Simulation summary

Q: What does r2SCAN give for FeB2 (Pnma)?
A: The d_max from B to its first coordination shell is 2.216 Å.

Q: What does PBEsol give for orthorhombic ZnB2CSi (Pmn21)?
A: The d_max from B to its first coordination shell is 2.104 Å.

Q: What does rev-vdW-DF2 give for AlB3N2As2 (Pmm2) (at 6 GPa)?
A: The d_max from B to its first coordination shell is 1.717 Å and the volume change is -9.743 %.